{"compound": "rhombohedral In₅Ga₂As₃Sb₄", "space_group": "R3m", "method": "LC-ωPBE", "computed E_gap [eV]": 3.13}
{"compound": "orthorhombic AgAl₃", "space_group": "Pmmm", "method": "MS2", "DOS within ~0.2 eV of E_F [states/eV per atom]": 0.312}